When Ag₂AuPb₂ [Cmce] is calculated with PBEsol (remark: doubtful), the density of states within about 0.2 eV of the Fermi energy is 0.352 states/eV per atom.
When BrCu₂Sb [P3m1] is calculated with PBE (remark: doubtful), the average vF is 6.367 10⁵ m/s.
We ran PBE on InAlN2 [Pmc21] (+1.6% biaxial strain in the (001) plane) and found that its atomic volume is 13.4 Å3/atom.
In experiments on GaP (F-43m), the Poisson's ratio is 0.31 (single crystal), the Knoop hardness is 964 kgf/mm² (zincblende), the longitudinal speed of sound is 6.32 km/s (298 K), the transverse speed of sound is 3.75 km/s and the Debye temperature is 445 K (zincblende). When GaP is calculated with LAK, the isotropic Poisson ratio (VRH) is 0.216, the Vickers hardness (empirical model) is 8.429 GPa, the longitudinal sound speed in the polycrystalline material is 6.222 km s⁻¹, the transverse elastic wave velocity in the polycrystal is 3.746 km s⁻¹ and the Debye characteristic temperature from elastic data is 446.9 K.
As measured, Ba2FeMoO6 (Fm-3m) has a = 8.06 Å (double perovskite). When double perovskite Ba₂FeMoO₆ [Fm-3m] is calculated with PBE, the lattice parameter a is 8.145 Å, the density is 6.421 g/cm3 and the average nearest-neighbor distance ⟨dNN⟩ is 2.160 Å.
When HfO₆SnSr₂ [P4/mmm] is calculated with PBE, the atomic volume is 14.1 Å3/atom.
In the lab, O2Sn (P42/mnm) shows a band gap of 3.5 eV (n-type electrode). When O₂Sn [I4₁/amd] (fixed TiO₂ cell) is calculated with r²SCAN, the calculated direct gap Eg,dir is 4.779 eV.
We ran PBEsol on Mn₂STe [R-3m] (remark: doubtful) and found that its formation energy from the elements is -0.24 eV/atom.
We ran PBEsol on HfTiNb2N4 [P2/m] (+1.5% biaxial strain in the (001) plane) and found that its lattice parameter a is 5.407 Å, its unit-cell parameter b is 3.132 Å, its c lattice constant is 5.322 Å, its density is 9.173 g/cm3, its average nearest-neighbor distance ⟨dNN⟩ is 2.174 Å and its shortest Hf–neighbor distance in the first coordination shell is 2.192 Å.
We ran Stillinger-Weber (force field) on Cd₄S₃Te [P3m1] (-3.6% (0001) biaxial strain) and found that its frequency of the lowest Γ-point optical mode (negative values denote imaginary frequencies) is 48.89 1/cm.
As measured, unstrained CSi (3C, F-43m) has a smallest direct gap of 6.0 eV (298 K). We ran GW (G0W0@PBE) on zinc-blende CSi (-1.5% (111) biaxial strain) and found that its calculated direct gap Eg,dir is 5.521 eV.
We ran PBE on clinopyroxene GeMgO₃ [C2/c] and found that its directionally averaged hole effective mass (harmonic mean) is 2.148 m0.
We ran PET-OMat-S (machine-learned potential) on WMoRu6 [P-6m2] (-1% biaxial strain in the (0001) plane) and found that its atomic volume is 14.1 Å3/atom.
When Si2N2O [Cmc21] (-2.4% uniaxial strain along [010]) is calculated with PBE, the longest N–X distance (X = first-shell neighbor) is 1.733 Å and the strain averaged over the two transverse directions is 0.343 %.
We ran PET-OMat-S (machine-learned potential) on BiMn₂Sb [P-6m2] and found that its atomic volume is 22.0 Å3/atom.
In the lab, O4TiZr (Pbcn) shows a formation enthalpy of -2024.1 kJ/mol (298 K). When O₄TiZr [Pmc2₁] is calculated with RPBE, the formation energy from the elements is -3.10 eV/atom.